First-principles data

Calculations on Cr on Si's site in 3C-SiC (F-43m) (charge +2) with r2SCAN yield a Cr off-site displacement Δr of 0.00 Å.
With PBEsol, we obtain for the coincidence interface of tetragonal MoSi2(110) with β-Si3N4(0001) (coincidence-site match of 3:1 surface cells, θ = 29.9°, Si$_3$N$_4$ strain 3.1%, 2.8%) (remark: not checked against measurements; an idealized interface; a lower structure may exist; its electronic or magnetic state is unsure) a work of separation for cohesive failure in the MoSi$_2$, leaving its interfacial layer bonded to the other side of 4.05 J/m2.
With rev-vdW-DF2, we obtain for the decomposition of CO* into C* and O* over Ru(0001) with a pre-existing adlayer of 9.8 CO/nm² (in-plane cell area 1.02 nm²) (remark: not checked against measurements) a reaction energy with each species adsorbed separately of 0.52 eV.
Calculations on the reaction Ir(MeCp)(chd)(g) + 12 HCOOH(g) → Ir(s) + 24 CO(g) + 39/2 H2(g) (chd: 1,3-cyclohexadiene) with optB88-vdW//rev-vdW-DF2 (remark: this method missed its lab check, putting depositions too far uphill) yield a reaction energy from total electronic energies of 26.71 eV, a thermodynamic driving force as ΔG of reaction at 200 °C, each gas at 1 bar of 1.31 eV, a thermodynamic driving force as ΔG of reaction at 300 °C, each gas at 1 bar of -2.92 eV and a thermodynamic driving force as ΔG of reaction at 400 °C, each gas at 1 bar of -7.18 eV.
With RPBE + Boltzmann transport with electron-phonon scattering, we obtain for InTaS$_2$ (P$\bar{6}$m2) (remark: the same calculation in r2SCAN missed its lab check on Hall coefficients for a constant mean free path; so anisotropic that a polycrystal's value can lie far from the mean; the phonons aren't converged) a weak-field ordinary Hall coefficient at 295 K with the magnetic field along the a axis of 3.56 ×10⁻¹⁰ m³/C, a low-field ordinary Hall coefficient R$_H$ at 295 K for B ∥ c of -1.35 ×10⁻¹⁰ m³/C, a 295 K ordinary Hall coeff. (low field, avg. over directions, − for electrons, + for holes) of 1.92 ×10⁻¹⁰ m³/C and a μ$_{Hall}$ (295 K, e-ph scattering only, from direction-averaged quantities) of 4.2 cm² V⁻¹ s⁻¹.
With B2GP-PLYP-D3(BJ)//ωB97X-D3(BJ), we obtain for the gas-phase dissociative ionization e⁻ + MoO2(Me-amd) → MoO(Me-amd) + O⁺ + 2 e⁻ (Me-amd: N,N'-dimethylacetamidinato) (remark: not checked against measurements) a thermodynamic threshold energy at 0 K of 20.75 eV.
Calculations on the isolated neutral Pt–Au diatomic system (lowest-lying electronic state obtained) with scalar-relativistic r2SCAN yield a highest occupied molecular orbital energy at a separation of 0.45 Å of -2.99 eV, a highest occupied molecular orbital energy at a separation of 0.5 Å of -3.69 eV, a highest occupied molecular orbital energy at a separation of 0.6 Å of -5.60 eV, a highest occupied molecular orbital energy at a separation of 0.7 Å of -6.52 eV, a highest occupied molecular orbital energy at a separation of 0.8 Å of -6.46 eV and a highest occupied molecular orbital energy at a separation of 0.9 Å of -6.18 eV.
Calculations on a free-standing (11-20) film of 10 cation layers cut from wurtzite (P63mc) ZnO (with 1 HCl taken up on each face per 29 Å² cell) with r2SCAN+rVV10 (remark: not checked against measurements) yield a ratio of mid-film to bulk polar displacement along the bulk polar direction of 100 %, a magnitude of the in-plane cation off-centering relative to the anions at the slab center of 0.626 Å and an unsigned cation–anion polar displacement along the film normal at mid-thickness of 0.000 Å.
Calculations on B on F's site in CaF2 (Fm-3m) with DD-RSH-CAM (remark: this charge state isn't settled) yield a nearest-neighbour B–F distance, charge state 0 of 1.56 Å, a B off-site displacement, q = 0 of 0.59 Å, a nearest-neighbour B–Ca distance, charge state -1 of 2.45 Å, a B off-site displacement, q = -1 of 0.00 Å, a nearest-neighbour B–Ca distance, charge state -2 of 2.36 Å and a B off-site displacement, q = -2 of 0.46 Å.
Calculations on the second intermediate in the aqueous cleavage of the Ge-Ge bond of Ge(OH)3-GeH3 (a cluster model of germanium) by F⁻ (3 further explicit waters, etchant at 1 mol/L, associative path; at this point: with the bond broken and a new group on the center) with ωB97M-V/SMD//B3LYP-D4 yield a central Ge atomic charge (IAO) of 1.82 e, an IAO charge on the leaving Ge of -0.37 e and a bond order (Wiberg) of the new Ge–F linkage of 0.62.
With detailed balance with unit sticking on rev-vdW-DF2, we obtain for AlBr$_3$ adsorbed on the W(110) surface (remark: this method missed its lab check on binding energies; a pose with a barely broken bond is lower; some starts fell apart, so it may be short-lived) a lg(k$_{des}$/s⁻¹) at T = 200 °C of -12.1, a lg(k$_{des}$/s⁻¹) at T = 300 °C of -7.2 and a lg(k$_{des}$/s⁻¹) at T = 400 °C of -3.7.
With r2SCAN molecular dynamics, we obtain for the recoil ejection of N from the surface of rearranged form of bare β-Si3N4(0001) (one trajectory with 11.79 eV imparted along the outward normal to N lying 0.46 Å below the uppermost atom and held to the surface by 3 N-Si bonds, 1.50 nm² surface cell at 0 K) a maximum restoring force on the N atom of 6.90 eV/Å, a height gained by the nitrogen atom at the force maximum of 1.07 Å, a zenith angle of the direction of travel as the ejected N clears the surface of 56 deg, a lateral kinetic energy of the N atom as it clears the surface of 0.77 eV, a kinetic energy E$_k$ of the slab as the nitrogen atom comes free of the surface of 0.60 eV and a Δr$_{max}$ of the slab atoms as the ejected N comes clear of 0.51 Å.
With r2SCAN+rVV10, we obtain for AlMe2Cl adsorbed on GaN(0001), with three F for every four top Ga atoms (coverage 0.95 per nm², intact) (remark: not checked against measurements; the slab has an unscreened polarization field; at best metastable, as a reacted form is lower in r2SCAN+rVV10; a bond of the surface opens) an E(adsorbate/surface) − E(surface) − ½E([AlMe2Cl]2) of -2.55 eV.
Calculations on a free-standing (110) film of 8 cation layers cut from monoclinic (P21/c) ZrO2 (at +3% biaxial strain, bare) with r2SCAN+rVV10 (remark: not checked against measurements) yield an eff. coordination no., cation layer 1 from the surface, avg. of both faces of 5.2, an eff. coordination no., cation layer 2 from the surface, avg. of both faces of 6.2, an eff. coordination no., cation layer 3 from the surface, avg. of both faces of 6.4 and an eff. coordination no., cation layer 4 from the surface, avg. of both faces of 6.5.
Calculations on the reaction In-O + H2O → In-OH + H-O of one molecule with one In-O bond in InGaZnO$_4$ in the amorphous state (at one 2.09 Å bond picked as typical, with the attacked In bonded to 5 O, and the leaving O to 1 Ga, 1 Zn and 1 In at angles of 102° and 137° to the bond, at the transition state) with r2SCAN+rVV10 (remark: a learned potential made the glass; other bonds change too; the attacked bond doesn't fully break) yield a net atomic charge on the attacked In (Bader) of 1.94 e, a leaving O Bader charge of -1.33 e, a Bader charge of the molecule-derived O of -1.30 e and a partial charge (Bader) on the transferred H of 0.63 e.
With r2SCAN, we obtain for an In atom (bonded to 5 O at 2.01 to 2.26 Å) in a-In-Zn-O (cation ratio In:Zn = 2:1) (quenched, defect-free, sample ID 2) (remark: such values missed their lab check, which had only other elements; a learned potential made the glass; the sign means little, as η is near 1) a C_Q(¹¹⁵In) of -273 MHz and an EFG asymmetry parameter η of 0.97.